Calculated properties

Q: What does r2SCAN+rVV10+SOC give for trigonal Pd<sub>3</sub>TeS<sub>3</sub>Se<sub>2</sub> in P3m1 (in the Pt<sub>3</sub>TeS<sub>3</sub>Se<sub>2</sub> lattice)?
A: The density of states within about 0.2 eV of the Fermi level is 0.317 states/eV per atom.

Task: estimate the DFT (PBEsol) result for tetragonal Ti<sub>2</sub>TaSi<sub>2</sub> in P4/mbm.
Answer: density of states within about 0.2 eV of the Fermi level 0.435 states/eV per atom, shear modulus (Hill average) 121.2 GPa, Young's modulus (Hill average) 296.0 GPa, elastic constant C11 376.0 GPa, elastic constant C12 97.70 GPa and elastic constant C13 107.7 GPa